Calculations on a nitrogen-site vacancy neighboring a substitutional phosphorus impurity at the nitrogen site (V<sub>N</sub>–P<sub>N</sub>) in wurtzite gallium mononitride (charge 0, spin 1/2, about Cs symmetry, nucleus: Ga with 3 N at 1.94 to 1.99 Å, with the most spin, mean of 2 alike) with r2SCAN on HSE06 geometries yield a nuclear quadrupole coupling constant (NQCC) of gallium-69 of 26.3 MHz and a local spin population from Voronoi analysis of 0.162 electrons.
With DFT-HSE06, we obtain for an indium-site vacancy neighboring a substitutional aluminum impurity at the zinc site (V<sub>In</sub>–Al<sub>Zn</sub>) in indium gallium zinc oxide in P2/m (Ga and Zn ordered in rows, charge -1, spin 1/2, on the In site with 6 O at a mean 2.19 Å, about Cs symmetry, nucleus: Ga with 5 O at 1.87 to 2.17 Å, 3.7 Å from the atom with the most spin, mean of 2 alike) a nuclear quadrupole coupling constant (NQCC) of gallium-69 of 9.51 MHz, an EFG asymmetry (V<sub>xx</sub> − V<sub>yy</sub>)/V<sub>zz</sub> of 0.41 and a local spin population from Voronoi analysis of -0.001 electrons.
Calculations on a substitutional nitrogen impurity at the oxygen site neighboring a substitutional carbon impurity at the oxygen site (N<sub>O</sub>–C<sub>O</sub>) in monoclinic gallium sesquioxide (charge 0, spin 1/2, on the O site with 3 Ga at a mean 1.87 Å and the O site with 3 Ga at a mean 1.87 Å, about Cs symmetry, nucleus: Ga with 5 O at 1.95 to 2.21 Å and 1 C at 2.01 Å, 2.01 Å from the atom with the most spin) with DFT-HSE06 (remark: this charge is never the stable one) yield a nuclear quadrupole coupling constant (NQCC) of gallium-69 of -43.0 MHz, an EFG asymmetry (V<sub>xx</sub> − V<sub>yy</sub>)/V<sub>zz</sub> of 0.46, a local spin population from Voronoi analysis of -0.003 electrons, a N<sub>s</sub>↑ − N<sub>s</sub>↓ in the atom's PAW sphere of -0.007 electrons, an integrated p spin density inside the atomic PAW sphere of -0.005 electrons and an integrated d spin density inside the atomic PAW sphere of 0.003 electrons.